Calculated properties

single Mo adatom on 2 ML pseudomorphic Pd/Mo(110) / RPBE (remark: not checked against measurements; the adatom is metastable, as it's lower once it enters or rearranges the surface; it may sink or react before it hops; the adatom is partly embedded, or the surface buckles under it; probably depends on the cell's size; the added element's arrangement is assumed) / E$_{a}$ (exchange mechanism, adatom with surface atom) 0.403 eV